When the removal of one surface atom as GeH4(g) on Si0.5Ge0.5(100) p(2×2) buckled-dimer surface with 6.5 H atoms nm⁻² adsorbed on the initially clean surface (1.23 nm² surface cell) is calculated with HSE06//r2SCAN+rVV10 (remark: not checked against measurements; an upper bound; one random arrangement of the alloy), the minimum removal energy over the sites sampled, any ligands coming from the surface is 5.23 eV.

When the removal of one surface atom as Ru(g) on initially bare Ru(10-10), after adsorbing 2.2 H per nm² (0.92 nm² cell) is calculated with rev-vdW-DF2//r2SCAN+rVV10 (remark: not checked against measurements; an upper bound; its electronic state is in doubt; r2SCAN+rVV10's magnetism here may be an artefact), the minimum removal energy over the sites sampled, any ligands coming from the surface is 8.28 eV.

When the removal of one surface atom as Si(g) on initially bare 4H-SiC(11-20) after adsorption of 22.4 O per nm² (1.07 nm² surface cell) is calculated with HSE06//r2SCAN+rVV10 (remark: not checked against measurements; a lower structure may exist; a rebuilt layer, which a real surface needn't reach; an upper bound), the minimum removal energy over the sites sampled, any ligands coming from the surface is 10.54 eV.

When the removal of one surface atom as H2O(g) on initially bare tetragonal SrTiO3(001), TiO2-ended, after adsorbing 7.4 HF per nm² (1.21 nm² cell) is calculated with HSE06//r2SCAN+rVV10 (remark: not checked against measurements; a rebuilt layer, which a real surface needn't reach; an upper bound), the minimum removal energy over the sites sampled, any ligands coming from the surface is 0.67 eV.

When the removal of one surface atom as CCl(g) on diamond(111), with one H on each top C atom, after replacing 9.1 H per nm² by Cl (0.88 nm² surface cell) is calculated with rev-vdW-DF2//r2SCAN+rVV10 (remark: not checked against measurements; an upper bound), the minimum removal energy over the sites sampled, any ligands coming from the surface is 8.49 eV.

We ran r2SCAN+rVV10 on the removal of one surface atom as SiI(g) on initially bare Si(111), with adatoms and rest atoms (2×2), after adsorbing 2.6 I per nm² (1.53 nm² cell) (remark: not checked against measurements; a rebuilt layer, which a real surface needn't reach; an upper bound) and found that its minimum removal energy over the sites sampled, any ligands coming from the surface is 4.68 eV.

We ran rev-vdW-DF2//r2SCAN+rVV10 on the removal of one surface atom as AlBr3(g) on amorphous Al2O3 with 9.9 HBr nm⁻² adsorbed on the clean surface (1.11 nm² surface cell) (remark: not checked against measurements; a rebuilt layer, which a real surface needn't reach; an upper bound; one patch of a glass that a learned potential made) and found that its minimum removal energy over the sites sampled, any ligands coming from the surface is 1.53 eV.

When the removal of one surface atom as Ge(g) on Ge(110), with one H on each top Ge atom, after adsorbing 4.4 O per nm² (1.36 nm² cell) is calculated with r2SCAN+rVV10 (remark: not checked against measurements; an upper bound), the minimum removal energy over the sites sampled, any ligands coming from the surface is 6.76 eV.

We ran RPBE//r2SCAN+rVV10 on the removal of one surface atom as LaF3(g) on initially bare hexagonal La2O3(0001) after adsorption of 3.3 HF per nm² (1.20 nm² surface cell) (remark: not checked against measurements; a rebuilt layer, which a real surface needn't reach; an upper bound) and found that its minimum removal energy over the sites sampled, any ligands coming from the surface is 5.87 eV.

When the removal of one surface atom as Rh(g) on S/Rh(111) with 8.0 S atoms nm⁻² adsorbed on the originally clean surface (0.75 nm² surface cell) is calculated with rev-vdW-DF2//r2SCAN+rVV10 (remark: not checked against measurements; an upper bound; r2SCAN+rVV10's magnetism here may be an artefact), the minimum removal energy over the sites sampled, any ligands coming from the surface is 7.05 eV.

When the removal of one surface atom as GaF3(g) on initially bare GaN(10-10), after replacing 3.0 N per nm² by 3 F each (0.99 nm² surface cell) is calculated with RPBE//r2SCAN+rVV10 (remark: not checked against measurements; an upper bound), the minimum removal energy over the sites sampled, any ligands coming from the surface is 2.34 eV.

We ran rev-vdW-DF2//r2SCAN+rVV10 on the removal of one surface atom as TiCl4(g) on initially bare anatase TiO2(001), after adsorbing 7.0 HCl per nm² (1.28 nm² cell) (remark: not checked against measurements; a rebuilt layer, which a real surface needn't reach; an upper bound; the starting surface has a lower form) and found that its minimum removal energy over the sites sampled, any ligands coming from the surface is 2.76 eV.

When the removal of one surface atom as NbI5(g) on initially bare Nb(110), after adsorbing 9.8 I per nm² (0.92 nm² cell) is calculated with rev-vdW-DF2//r2SCAN+rVV10 (remark: not checked against measurements; a rebuilt layer, which a real surface needn't reach; an upper bound), the minimum removal energy over the sites sampled, any ligands coming from the surface is 4.09 eV.

We ran rev-vdW-DF2//r2SCAN+rVV10 on the removal of one surface atom as GaF(g) on initially clean GaAs(110) after adsorption of 5.9 F atoms per nm² (1.35 nm² surface cell) (remark: not checked against measurements; a rebuilt layer, which a real surface needn't reach; an upper bound) and found that its minimum removal energy over the sites sampled, any ligands coming from the surface is 1.91 eV.

We ran r2SCAN+rVV10 on the removal of one surface atom as InCl3(g) on initially clean InP(110) after adsorption of 2.7 Cl atoms per nm² (1.47 nm² surface cell) (remark: not checked against measurements; a rebuilt layer, which a real surface needn't reach; an upper bound) and found that its minimum removal energy over the sites sampled, any ligands coming from the surface is 5.30 eV.